Simulation summary

MnPd(001) (P4/mmm) on top of Ba2SnO4(001) (I4/mmm)
functional: r2SCAN+rVV10
remark: this method failed a lab check: work of separation
work of separation per unit area: 0.668 J/m^2

Cmcm NbB(010) on P-4m2 InGaAs2(100) [zincblende (110)], fit 2
functional: r2SCAN+rVV10
shortest distance across the interface: 2.39 Å
interfacial dipole: -0.874 eV

MgSe/ZnSe1−xTex (x = 0.5), (110) orientation, at the in-plane lattice constant of InP
functional: HSE06 + SOC
E_c(ZnSe0.5Te0.5) - E_c(MgSe): -0.212 eV
E_v(MgSe) - E_v(ZnSe0.5Te0.5): -1.41 eV
theoretical E_g(MgSe): 3.53 eV
theoretical E_g(ZnSe0.5Te0.5): 1.91 eV

La2O2S(01-11) (P-3m1) on top of NaCl(100) (Fm-3m)
functional: r2SCAN+rVV10
work of separation per unit area: 0.643 J/m^2
shortest distance across the interface: 2.34 Å
interfacial dipole: 0.294 eV